Calculations on an In atom (bonded to 5 O; 3.38 Å from the defect) at interstitial H (charge -1; as a hydroxyl; nearest metals Zn at 2.4 Å, Ga at 2.5 Å, In at 2.5 Å, In at 2.8 Å and Ga at 3.2 Å) in reduced-density amorphous InGaZnO4 (ρ = 5.53 g cm⁻³) with DFT (r2SCAN) (remark: such values missed their lab check, which had only other elements; a learned potential made the glass; metals trap two of the electrons, and in HSE06 such forms are almost never as stable as charge +1; includes a lasting rearrangement of the glass) yield a quadrupole coupling C_Q of ¹¹⁵In of 262 MHz and a field-gradient asymmetry η of 0.53.